First-principles data

Formula; Symmetry; System; Functional; Remark; Result
beta-Si3N4; P63/m; Mn on Si's site, charge -2, spin 5/2, about Cs symmetry, nucleus: Si with 4 N at 1.65 to 1.76 Å, 3.04 Å from the atom with the most spin, mean of 2 alike; HSE06; the isotropic part lacks core polarization; "isotropic ²⁹Si hyperfine parameter A_iso -4.49 MHz; silicon-29 dipolar hyperfine coupling constant (A∥ − A_iso)/2 -0.54 MHz"
the reaction Cu(hfac)(vtms)* → Cu(vtms)* + hfac* on Al-terminated θ-CuAl2(001) precovered with 21.9 Cu per nm²; -; 1.83 nm² cell, hfac: hexafluoroacetylacetonate, vtms: vinyltrimethylsilane, SiC5H12; harmonic transition-state theory on r2SCAN+rVV10//rev-vdW-DF2; "the same calculation in rev-vdW-DF2 missed its lab check on clean surfaces' barriers; the surface itself rearranges; the layer rearranges into a lower form than its reference; it may split as it lands; the saddle has no imaginary mode on a rigid slab; counts from the reactant's rearranged layer; the layer is metastable; may be too fast, as any rise to the separated fragments isn't counted"; "log10 of the forward rate constant in s⁻¹ at 200 °C 10.6; log10 of the forward rate constant in s⁻¹ at 300 °C 10.9; log10 of the forward rate constant in s⁻¹ at 400 °C 11.1"
[Ti(C2H5NO2)(OH)3(H2O)2]⁺(aq); -; "distorted octahedral, singlet, ligand bound by 1 carboxyl O, protonated at amine N; ligand, in any protonation state: glycinate"; B3LYP-D4/C-PCM with no outer waters; -; largest harmonic wavenumber 3825 cm-1
hydroxylated monoclinic ZrO2(-111) with 4.5 bridging OH nm⁻²; -; "reaction MoCl5 → MoCl4* + Cl* at a full inhibitor layer of bis(dimethylamino)dimethylsilane (bound by SiMe2(NMe2)2 + H* → SiC4H12N* + C2H7N; 2.3 per nm²), 1.33 nm² cell, gas at 10 Pa"; transition-state theory on rev-vdW-DF2//r2SCAN+rVV10; "not checked against measurements; from a constrained structure, not a true saddle; the reference layer relaxed to a lower form; with estimated vibrations"; log10 of the surface reaction rate constant relative to the adsorbed state, k in s⁻¹, T = 400 °C -17.1
hexagonal intermetallic Zr5CuSn3; P63/mcm; r2SCAN structure; PBEsol + Boltzmann transport with a constant mean free path; not checked against measurements; "three-axis-averaged transverse orbital Δρ/ρ(0) at Bℓ = 100 T nm (ℓ the mean free path) 3.6 %; three-axis-averaged transverse orbital Δρ/ρ(0) at Bℓ = 1000 T nm (ℓ the mean free path) 64 %; longitudinal orbital MR ratio [ρ(B) − ρ(0)]/ρ(0) at Bℓ = 100 T nm, three-axis mean 1.9 %; longitudinal orbital MR ratio [ρ(B) − ρ(0)]/ρ(0) at Bℓ = 1000 T nm, three-axis mean 28 %"
gas-phase reaction VOCl3 + HF → VOFCl2 + HCl; -; -; CCSD(T)//PBE0-D3(BJ); not checked against measurements; ΔH(298 K) of reaction -2.9 kJ/mol
NbPd2; Immm; (011) top surface, current in that plane and perpendicular to [100], single crystal with fully diffuse surfaces; r2SCAN + a Boltzmann size-effect model; "not checked against measurements; its bulk resistivity comes from a calculation that missed its lab check"; "thin-film resistivity at 295 K and 5 nm thickness 36.5 μΩ·cm; thin-film resistivity at 295 K and 10 nm thickness 27.8 μΩ·cm; thin-film resistivity at 295 K and 20 nm thickness 23.1 μΩ·cm"
OH-terminated amorphous Ta2O5 (4.7 OH nm⁻²); -; "reaction O-H* + MoO2Cl2 → O-MoO2Cl* + HCl at a full inhibitor layer of trimethoxy(propyl)silane (bound by Si(nPr)(OMe)3 + H* → SiC5H13O2* + CH4O; 1.6 per nm²), 1.27 nm² cell, gas at 10 Pa"; transition-state theory on rev-vdW-DF2//r2SCAN+rVV10; "not checked against measurements; one patch of a glass that a learned potential made; the slab has a lower form; with estimated vibrations"; "log₁₀ of the net reaction rate per surface site (s⁻¹) at 250 °C, side reactions ignored 0.6; log₁₀ of the net reaction rate per surface site (s⁻¹) at 400 °C, side reactions ignored 0.3; log₁₀ of the net reaction rate per surface site (s⁻¹) at 550 °C, side reactions ignored 0.2"
clean α-Al2O3(0001) surface; -; "C atom (bonded to 3 H and C; 2.7 Å above the adsorbate-free surface's top heavy atom) of intact adsorbed Ru(EtCp)2, coverage 0.73 per nm²"; r2SCAN on r2SCAN+rVV10 geometries; -; "ground-state Bader charge of C -0.05 e; QTAIM charge of C in the presence of the core hole, including the hole's charge -1.16 e; adsorbate Bader electron gain in the core-hole state (overstates charge transfer) 0.11"
amorphous InGaZnO4 of low density (5.24 g/cm³); -; "In atom (bonded to 4 O; 3.17 Å from the defect) at interstitial H (charge -1; as H on metal; nearest metals In at 1.8 Å, Zn at 2.0 Å, Zn at 2.4 Å, Zn at 2.5 Å and In at 3.2 Å)"; r2SCAN; "such values missed their lab check, which had only other elements; a learned potential made the glass; usually not the lowest form at this charge"; "indium-115 quadrupolar coupling C_Q 309 MHz; quadrupolar asymmetry parameter ηQ 0.50"
methylated amorphous SiO2 (a model of SiOCH), with 2.8 Si-CH3 and 1.4 OH per nm², carrying the product of O-H* + Ru(cymene)(chd) → O-Ru(cymene)(chd·H)*; -; H2 adsorbed, 1.45 nm² cell; transition-state theory on HSE06-D3(BJ)//r2SCAN+rVV10; "not checked against measurements; one patch of a glass that a learned potential made; the slab may have a lower form"; "Arrhenius activation energy of molecular desorption at 250 °C 0.00 eV; log10[k_des,mol (s⁻¹)] at 150 °C 12.8; log10[k_des,mol (s⁻¹)] at 250 °C 12.9; log10[k_des,mol (s⁻¹)] at 350 °C 12.9; log10[k_des,mol (s⁻¹)] at 450 °C 12.8"
a-In–Ga–Zn–O with cation ratio In:Ga:Zn = 3:1:1; -; "O atom (bonded to 3 In and 1 Ga; 2.54 Å from the defect) at an O vacancy holding one H (charge +1; as H on metal; the missing O was bonded to 3 In and 1 Ga; nearest metals Ga at 2.0 Å, In at 2.3 Å, In at 2.4 Å, In at 2.5 Å and In at 2.9 Å)"; r2SCAN; "not checked against measurements; a learned potential made the glass; without the cell's charged background, about 0.2 eV higher per unit of positive charge; with the core hole its sign may differ"; "initial-state ΔBE(O 1s) vs. the O mean in the defect-free film 0.37 eV; initial-state O 1s core-level binding energy shift relative to the same atom in the defect-free structure 0.34 eV"
hydroxylated (-111) surface of monoclinic HfO2 with 2.3 terminal and 2.3 bridging OH groups per nm²; -; C atom (bonded to H and 2 N) of intact adsorbed imidazole, coverage 0.76 per nm²; PBEsol ΔSCF on r2SCAN+rVV10 geometries; its lab check passed, but had no case like this; EB(C 1s) (adsorbate-free surface E_vac = 0, calibrated to one experimental line) 292.20 eV
aqueous [Cu(C6H5N3)(H2O)5]²⁺; -; "octahedral, doublet, ligand bound by 1 ring N, protonated at ring N; ligand, in any protonation state: benzotriazole"; ωB97M-V/SMD//B3LYP-D4 with 12 explicit outer waters; -; total IAO charge on the outer water molecules 0.50 e
wurtzite zinc monoxide; P63mc; vacancy–H complex (V_Zn–H_i), charge -1, Cs symmetry, local vibrational mode: the 2nd highest of 5 found about its light atoms, a bend or wag of H across its bond to O; PBEsol at r2SCAN's lattice; further local modes may be missing; vibrational frequency in the harmonic approximation 847 cm-1
bare Ru(0001); -; "reaction Hf(OtBu)4 → C16H35HfO4* + H* (by C-H scission; Hf(OtBu)4 = tetrakis(tert-butoxo)hafnium) at a full inhibitor layer of pyridine (bound by pyridine → pyridine*; 2.5 per nm²), 1.57 nm² cell"; optB88-vdW//r2SCAN+rVV10; "not checked against measurements; the inhibitors move aside, over an unknown barrier"; "transition-state energy referenced to the reactants at infinite separation 0.82 eV; barrier height measured from the adsorbed state 2.22 eV; TS energy on the inhibited surface relative to that on the uninhibited surface, each at its best site 2.54 eV; ΔE, separated reactants → adsorbed products 0.15 eV"
Y in place of Hf at the 180° domain wall on (100) in polar orthorhombic (Pca21) HfO2; -; with the tetragonal pattern reversed and the polar layers in register, charge -1, defect at (0, 0, 0) of the non-polar parent's cell, one defect per 51 Å² of wall, wall moving with oxygen crossing the cation plane; HSE06 on r2SCAN+rVV10 geometries; not checked against measurements; domain-wall motion barrier without the defect, for the same wall area 0.097 eV
cubic intermetallic RuTi; Pm-3m; anti-phase boundary on the (112) plane, with a shift of 1/2[11-1]; r2SCAN; rough; normal displacement across the fault (positive for expansion) 0.13 angstrom
4H-carborundum; -; As–H complex (As_Si–H_i), 4H polytype, charge +1, spin 1/2, on the quasi-cubic site of Si, about Cs symmetry, nucleus: Si with 4 C at 1.87 to 1.89 Å, 3.04 Å from the atom with the most spin, mean of 2 alike; DD-PBE0 on HSE06 geometries; "this charge is never the stable one; the isotropic part lacks core polarization"; "isotropic ²⁹Si hyperfine parameter A_iso -22.2 MHz; silicon-29 dipolar hyperfine coupling constant (A∥ − A_iso)/2 -2.26 MHz"
a-In–Ga–Zn–O with cation ratio In:Ga:Zn = 1:2:1; -; O atom (bonded to 1 In, 2 Ga and 1 Zn at 1.85 to 2.19 Å), defect-free, quenched sample 2; HSE06 on r2SCAN geometries; "such values missed their lab check; a learned potential made the glass; the sign means little, as η is near 1"; ¹⁷O quadrupolar coupling constant C_Q 3.13 MHz
GaF3 (01-12) facet at its site of sixfold coordination; -; reaction Ga* + 3 F* + 3 HCl(g) → Ga vacancy + GaCl3(g) + 3 HF(g) at a top Ga atom (originally bonded to 6 F), 2.01 nm² cell; RPBE//r2SCAN+rVV10; r2SCAN+rVV10 missed its lab check on which materials etch; overall reaction energy per atom removed 0.97 eV
bond scission of adsorbed CH3O that gives HCHO* and H* on rhodium (211); -; -; optB88-vdW//rev-vdW-DF2; the same calculation in rev-vdW-DF2 missed its lab check; ETS − EIS, with the adsorbed reactant as initial state 0.74 eV
the gas-phase dissociative electron attachment e⁻ + InMe3(NCMe) → InMe2(NCMe) + CH3⁻; -; NCMe: acetonitrile; ωB97M-V//ωB97X-D3(BJ); not checked against measurements; thermodynamic energy threshold E_thr at 0 K 2.79 eV
zinc-blende gallium monophosphide; F-43m; Mg interstitial defect (Mg_i), charge +2, no free-carrier scattering, 1e20 defects/cm³; HSE06 (partly with r2SCAN force constants) + T-matrix and Boltzmann transport; "the same calculation in r2SCAN missed its lab check on dopants that give free carriers; the defect's scattering is probably a little low"; phonon thermal conductivity at 300 K including only the defect's force-constant perturbation and not its mass 68.4 W m-1 K-1
bond scission of adsorbed CH3NH that gives CH3N* and H* on molybdenum (321); -; -; rev-vdW-DF2; this method missed its lab check; ETS − EIS, with the adsorbed reactant as initial state 0.93 eV
isolated neutral Cr–Co atom pair; -; lowest electronic state found, the interaction energy over the bare nuclei's repulsion; scalar-relativistic r2SCAN; not checked against measurements; "screening function at an interatomic distance of 0.5 Å 0.0585; screening function at an interatomic distance of 0.6 Å 0.0355; screening function at an interatomic distance of 0.7 Å 0.0223"
tetragonal ordered Ge0.25Si0.75; P-4m2; Ta interstitial defect (Ta_i), an ordered alloy; DD-RSH-CAM; -; "r_min(Ta–Si), charge state q = +2 2.49 angstrom; r_min(Ta–Si), charge state q = +1 2.46 angstrom; r_min(Ta–Si), charge state q = 0 2.45 angstrom"
N-terminated rock-salt TiN(111) / Al-terminated θ-CuAl2(110) junction; -; listed from the bottom up, matched at 19:7 surface cells, strained by up to 1.4%, each crystal's close-packed rows turned from the last one's by 10°; r2SCAN; "an idealized interface; a layer is distorted or partly rebuilt; a lower structure may exist"; "interlayer spacing (between the lower TiN and the upper CuAl2) 1.13 Å; min. interfacial d(N-Al) (bottom TiN to top CuAl2) 1.89 angstrom; min. interfacial d(N-Cu) (bottom TiN to top CuAl2) 2.97 angstrom; min. interfacial d(Ti-Al) (bottom TiN to top CuAl2) 2.73 angstrom; min. interfacial d(Ti-Cu) (bottom TiN to top CuAl2) 3.86 angstrom"
gas-phase dissociative ionization e⁻ + SbMe2(NHMe) → SbMe(NHMe)⁺ + CH3 + 2 e⁻; -; -; ωB97M-V//ωB97X-D3(BJ); not checked against measurements; thermodynamic energy threshold E_thr at 0 K 9.02 eV
cubic carbon; Fd-3m; substitutional Co impurity (Co_C); DD-RSH-CAM; this method missed its lab check on levels; PL band width W(300 K) for hole capture by the -1 state 0.36 eV
first transition state in the aqueous cleavage of the Ge-O bond of Ge(OH)3-OSiH3 (a cluster model of SiGe's oxide) by F⁻; -; "3 further explicit waters, etchant at 1 mol/L, associative path; at this point: Ge-F forms"; B3LYP-D4/C-PCM; -; "Ge(central)–O(leaving) bond length 1.796 angstrom; imaginary frequency magnitude 107 cm-1; Ge-F distance (forming bond) 2.457 angstrom; bond angle between the attacking and departing groups 173 degrees"
one Ir atom on a free-standing 1H-MoSe2 monolayer with an Se tetravacancy, two adjacent sites vacant in both the top and bottom faces; -; where it lands; r2SCAN+rVV10; -; "atoms-in-molecules (AIM) charge on Ir -0.39 e; Hirshfeld spin moment of Ir 0.22 μB; total magnetization 1 μB; nearest-neighbor Ir–Mo distance 2.37 angstrom; nearest-neighbor Ir–Se distance 2.53 angstrom"